Computed values

[HSEsol] SrSn3O4 (P-62c): calculated lowest direct bandgap = 2.19 eV, calculated band gap including spin-orbit coupling = 2.18 eV, calculated density = 6.04 g/cm^3, formation energy ΔE_cp relative to the most competing phases = 95 meV/atom
[HSE06 hybrid DFT] Ra5CrN5 (C2/m): calculated lowest direct bandgap = 0.38 eV